HSE predicts that In on Hf's site next to Nb on Hf's site in monoclinic HfO2 [P21/c] has a (+1/0) CTL above the VBM of 0.38 eV, a (+1/0) CTL below the CBM of 5.31 eV, a (0/−1) CTL above the VBM of 4.00 eV, a (0/−1) CTL below the CBM of 1.69 eV, a (−1/−2) CTL above the VBM of 4.81 eV and a (−1/−2) CTL below the CBM of 0.88 eV.